Simulation summary

SrFeRhSi2 (I-4m2, tetragonal) by r²SCAN => states at the Fermi level per eV per atom of its element (Sr 4d) 0.25, states at the Fermi level per eV per atom of its element (Fe 3d) 0.84, states at the Fermi level per eV per atom of its element (Rh 4d) 0.27, states at the Fermi level per eV per atom of its element (Si 3p) 0.20
C13H10F3N3O2 (P-1) by r²SCAN+rVV10 => energy above hull 330 meV/atom, cohesive energy 5.04 eV/atom, density 1.67 g/cm³
orthorhombic tungsten dioxide by HSE => calculated band gap 1.6 eV
Sc2Ga2Al (Fdd2) by r²SCAN => elastic constant (C11) 169 GPa, elastic constant (C12) 54.4 GPa, elastic constant (C13) 40.7 GPa, elastic constant (C22) 142 GPa, elastic constant (C23) 58.6 GPa, elastic constant (C33) 169 GPa